First-principles data

crystal; space group; case; functional; ionization potential [eV]; observed
In4Ga2O9 (indium gallium oxide); C2/m, no. 12; (1 0 0) face; r²SCAN; 6.76; -
wurtzite CuI; P63mc; (11-20) surface; r²SCAN; 4.86; CuI (F-43m): ionisation energy = 6 eV (photoemission threshold)
NaY2Rh2O7 (sodium yttrium rhodium oxide); Cmc21, no. 36; (1 0 0) face; r²SCAN+rVV10; 3.50; -
Ag20Ge10OS20; P-1, no. 2; (1 0 0) face; r²SCAN; 4.72; -
ThY2SiON4; I4/mcm, no. 140; (1 0 1) face; r²SCAN; 4.79; -
ZrCl2 (zirconium chloride); P63/mmc, no. 194; (0001) face; r²SCAN+D4; 4.17; -
orthorhombic HfCaO3; Pnma, no. 62; (0 0 1) face; r²SCAN+rVV10; 6.17; -
MgFe2O4 (magnesium iron oxide); P2/c, no. 13; (0 1 0) face; r²SCAN; 5.95; -